DFT results

## indium gallium oxide (amorphous, 1 In per 2 Ga), Ga atom (bonded to 4 O; 3.93 Å from the defect) at an O vacancy holding one H (charge -1; as H on metal; the missing O was bonded to 2 In and 2 Ga; nearest metals In at 1.8 Å, Ga at 2.0 Å, In at 2.1 Å, Ga at 2.5 Å and Ga at 3.7 Å)
r2SCAN results
remark: such values missed their lab check; a learned potential made the glass; metals trap two of the electrons, and in HSE06 such forms are almost never as stable as charge +1; the sign means little, as η is near 1
quadrupole coupling C_Q of ⁷¹Ga: 26.0 MHz
field-gradient asymmetry η: 0.99

## indium gallium oxide (amorphous, 1 In per 5 Ga), Ga atom (bonded to 4 O; to 5 O without the defect; 3.43 Å from the defect) at an O vacancy (charge +2; the missing O was bonded to 1 In and 2 Ga; nearest metals Ga at 2.4 Å, Ga at 2.6 Å, In at 2.6 Å, In at 3.0 Å and Ga at 3.1 Å)
HSE06 on r2SCAN geometries results
remark: such values missed their lab check; a learned potential made the glass; includes a lasting rearrangement of the glass
quadrupole coupling C_Q of ⁷¹Ga: -9.7 MHz

## amorphous Ga2O3, Ga atom (neighbours O at 1.90, 1.93, 2.04, 2.05, 2.10 and 2.12 Å; nearest metal Ga at 2.87 Å; 2.66 Å from the defect) at interstitial H (charge +1; as a hydroxyl; nearest metals Ga at 2.3 Å, Ga at 2.6 Å, Ga at 2.7 Å, Ga at 2.7 Å and Ga at 2.9 Å)
LAK on r2SCAN geometries results
remark: such values missed their lab check; a learned potential made the glass
quadrupole coupling C_Q of ⁷¹Ga: 9.3 MHz
field-gradient asymmetry η: 0.73

## amorphous In-Ga-Zn oxide (In:Ga:Zn = 1:2:1), Ga atom (bonded to 4 O at 1.81 to 1.88 Å) (the 2nd highest in coupling of 3 such), defect-free, quenched sample 6
HSE06 on r2SCAN geometries results
remark: such values missed their lab check; a learned potential made the glass
quadrupole coupling C_Q of ⁷¹Ga: 12.4 MHz

## amorphous phase of In-Ga-Zn-O with 1:1:2 cation stoichiometry, Ga atom (bonded to 4 O; 3.22 Å from the defect) at two interstitial H from a split H2 (charge 0; as one H on metal and a hydroxyl; the metals nearest to either H are Zn at 1.6 Å, Zn at 2.5 Å, In at 2.6 Å, In at 2.6 Å and In at 2.8 Å)
r2SCAN results
remark: such values missed their lab check; a learned potential made the glass
quadrupole coupling C_Q of ⁷¹Ga: 25.2 MHz
field-gradient asymmetry η: 0.30

## amorphous phase of In-Ga-Zn-O with 1:3:6 cation stoichiometry, Ga atom (bonded to 4 O; 3.86 Å from the defect) at an O vacancy holding one H (charge +1; as H on metal; the missing O was bonded to 4 Zn; nearest metals Zn at 2.0 Å, Zn at 2.0 Å, Zn at 2.9 Å, Zn at 2.9 Å and Zn at 3.3 Å)
LAK on r2SCAN geometries results
remark: such values missed their lab check; a learned potential made the glass
quadrupole coupling C_Q of ⁷¹Ga: -15.4 MHz

## amorphous phase of In-Ga-Zn-O with 1:3:2 cation stoichiometry, Ga atom (bonded to 4 O; 3.22 Å from the defect) at an O vacancy holding two H (charge 0; as two H on metals; the missing O was bonded to 1 Ga and 3 Zn; nearest metals Zn at 1.7 Å, Zn at 2.0 Å, Ga at 2.3 Å, Zn at 2.9 Å and Ga at 3.2 Å)
r2SCAN results
remark: such values missed their lab check; a learned potential made the glass
quadrupole coupling C_Q of ⁷¹Ga: -19.4 MHz
field-gradient asymmetry η: 0.44

## amorphous phase of In-Ga-Zn-O with 5:1:6 cation stoichiometry, Ga atom (bonded to 4 O; 3.09 Å from the defect) at interstitial H (charge -1; as a hydroxyl; nearest metals Zn at 2.4 Å, Zn at 2.4 Å, In at 2.6 Å, In at 2.7 Å and Ga at 3.1 Å)
LAK on r2SCAN geometries results
remark: such values missed their lab check; a learned potential made the glass; it may ionize in a larger cell; metals trap two of the electrons, and in HSE06 such forms are almost never as stable as charge +1
quadrupole coupling C_Q of ⁷¹Ga: 20.8 MHz

## gallium zinc oxide (amorphous, 5 Ga per 1 Zn), Ga atom (bonded to 4 O; 3.77 Å from the defect) at an O vacancy with one H 3.9 Å away (charge -1; as H on metal; the missing O was bonded to 2 Ga and 2 Zn; the metals nearest to the vacant site are Ga at 1.4 Å, Ga at 1.7 Å, Ga at 2.1 Å, Ga at 3.0 Å and Ga at 3.6 Å)
HSE06 on r2SCAN geometries results
remark: such values missed their lab check; a learned potential made the glass; metals trap two of the electrons
quadrupole coupling C_Q of ⁷¹Ga: 15.2 MHz

## amorphous In-Ga-Zn oxide (In:Ga:Zn = 3:2:1), Ga atom (bonded to 5 O at 1.82 to 2.18 Å), defect-free, quenched sample 7
HSE06 on r2SCAN geometries results
remark: such values missed their lab check; a learned potential made the glass
quadrupole coupling C_Q of ⁷¹Ga: -24.0 MHz

## indium gallium oxide (amorphous, 2 In per 1 Ga), Ga atom (bonded to 5 O; 3.48 Å from the defect) at interstitial H (charge -1; as a hydroxyl; nearest metals In at 2.8 Å, In at 2.8 Å, In at 3.0 Å, In at 3.0 Å and In at 3.2 Å)
LAK on r2SCAN geometries results
remark: such values missed their lab check; a learned potential made the glass; metals trap two of the electrons, and in HSE06 such forms are almost never as stable as charge +1; includes a lasting rearrangement of the glass
quadrupole coupling C_Q of ⁷¹Ga: -18.3 MHz

## gallium zinc oxide (amorphous, 1 Ga per 1 Zn), Ga atom (bonded to 4 O; 3.39 Å from the defect) at an O vacancy (charge 0; the missing O was bonded to 2 Ga and 1 Zn; nearest metals Ga at 1.4 Å, Zn at 1.9 Å, Ga at 2.0 Å, Ga at 3.3 Å and Ga at 3.4 Å)
LAK on r2SCAN geometries results
remark: such values missed their lab check; a learned potential made the glass
quadrupole coupling C_Q of ⁷¹Ga: -12.1 MHz

## amorphous phase of In-Ga-Zn-O with 1:4:1 cation stoichiometry, Ga atom (bonded to 4 O; 3.65 Å from the defect) at an O vacancy holding two H (charge +2; as one H on metal and a hydroxyl; the missing O was bonded to 1 In, 1 Ga and 1 Zn; nearest metals Ga at 2.1 Å, Zn at 2.2 Å, In at 2.7 Å, Ga at 2.8 Å and Zn at 3.1 Å)
LAK on r2SCAN geometries results
remark: such values missed their lab check; a learned potential made the glass
quadrupole coupling C_Q of ⁷¹Ga: -11.1 MHz

## gallium zinc oxide (amorphous, 2 Ga per 1 Zn), Ga atom (bonded to 5 O; 3.94 Å from the defect) at an O vacancy holding two H (charge +2; as one H on metal and a hydroxyl; the missing O was bonded to 2 Ga and 2 Zn; nearest metals Ga at 1.7 Å, Ga at 2.3 Å, Zn at 2.4 Å, Zn at 2.5 Å and Ga at 3.5 Å)
r2SCAN results
remark: such values missed their lab check; a learned potential made the glass
quadrupole coupling C_Q of ⁷¹Ga: -19.4 MHz
field-gradient asymmetry η: 0.63

## amorphous In-Ga-Zn oxide (In:Ga:Zn = 2:3:1), Ga atom (bonded to 4 O; 3.37 Å from the defect) at an O vacancy with one H 3.0 Å away (charge -1; as H on metal; the missing O was bonded to 2 Ga and 1 Zn; the metals nearest to the vacant site are Zn at 1.8 Å, In at 2.0 Å, In at 2.5 Å, Ga at 3.3 Å and Ga at 3.5 Å)
r2SCAN results
remark: such values missed their lab check; a learned potential made the glass; metals trap two of the electrons, and in HSE06 such forms are almost never as stable as charge +1; includes a lasting rearrangement of the glass
quadrupole coupling C_Q of ⁷¹Ga: 12.9 MHz
field-gradient asymmetry η: 0.65

## gallium zinc oxide (amorphous, 1 Ga per 5 Zn), Ga atom (bonded to 4 O at 1.83 to 1.85 Å), defect-free, quenched sample 3
HSE06 on r2SCAN geometries results
remark: such values missed their lab check; a learned potential made the glass
quadrupole coupling C_Q of ⁷¹Ga: 12.1 MHz

## indium gallium oxide (amorphous, 1 In per 1 Ga), Ga atom (bonded to 4 O; 3.45 Å from the defect) at an O vacancy (charge +2; the missing O was bonded to 1 In and 2 Ga; nearest metals In at 2.4 Å, Ga at 2.9 Å, In at 3.3 Å, Ga at 3.4 Å and Ga at 3.5 Å)
HSE06 on r2SCAN geometries results
remark: such values missed their lab check; a learned potential made the glass; includes a lasting rearrangement of the glass
quadrupole coupling C_Q of ⁷¹Ga: 11.5 MHz

## amorphous In-Ga-Zn oxide (In:Ga:Zn = 3:1:1), Ga atom (bonded to 4 O at 1.86 to 1.99 Å), defect-free, quenched sample 8
HSE06 on r2SCAN geometries results
remark: such values missed their lab check; a learned potential made the glass
quadrupole coupling C_Q of ⁷¹Ga: 14.3 MHz

## amorphous phase of In-Ga-Zn-O with 2:1:2 cation stoichiometry, Ga atom (bonded to 5 O; to 4 O without the defect; 3.36 Å from the defect) at interstitial H (charge -1; as H on metal; nearest metals Ga at 1.7 Å, In at 1.8 Å, Zn at 3.0 Å, In at 3.0 Å and Zn at 3.1 Å)
HSE06 on r2SCAN geometries results
remark: such values missed their lab check; a learned potential made the glass; usually not the lowest form at this charge; includes a lasting rearrangement of the glass
quadrupole coupling C_Q of ⁷¹Ga: 13.5 MHz

## amorphous Ga-Zn oxide (Ga:Zn = 1:2), Ga atom (bonded to 5 O at 1.91 to 1.99 Å), defect-free, quenched sample 6
r2SCAN results
remark: such values missed their lab check; a learned potential made the glass
quadrupole coupling C_Q of ⁷¹Ga: 10.6 MHz
field-gradient asymmetry η: 0.48

## underdense amorphous InGaZnO4 of density 5.24 g/cm³, Ga atom (bonded to 4 O; to 5 O without the defect; 2.64 Å from the defect) at interstitial H (charge +1; as a hydroxyl; nearest metals Ga at 2.4 Å, Ga at 2.6 Å, In at 2.8 Å, In at 3.1 Å and Zn at 3.3 Å)
HSE06 on r2SCAN geometries results
remark: such values missed their lab check; a learned potential made the glass; includes a lasting rearrangement of the glass
quadrupole coupling C_Q of ⁷¹Ga: 20.7 MHz